First-principles data

1. orthorhombic ZrIrAl2 (No. 63): PBEsol atomic volume 17 A^3/atom
2. cubic Ta7Nb5Cr4 (No. 215): PET-OMat-S (machine-learned potential) atomic volume 17 A^3/atom